Calculated properties

Within DFT (PBEsol), the (001) surface of GeSiO4 (P21/c) (9.4 Å film) is found to have a mean nearest-neighbour (NN) spacing of 1.739 Å, a film thickness t from the outermost nuclear positions of 8.839 Å and a minimum interatomic distance of 1.648 Å.
a (100)-oriented TiTaGe2Si2 surface (C2, #5) (8.5 Å thick layer) was studied in DFT (PBEsol), where its mean nearest-neighbour (NN) spacing equals 2.555 Å, its film thickness t from the outermost nuclear positions equals 6.770 Å and its minimum interatomic distance equals 2.522 Å.